* ditantalum pentoxide [No. 59], (010) face, 13.1 Å film: HSE06@PBE calculated band gap E$_{g}$ 2.8 eV [measured: bulk Ta2O5 (phase not stated): band gap = 4.2 eV (300 K)]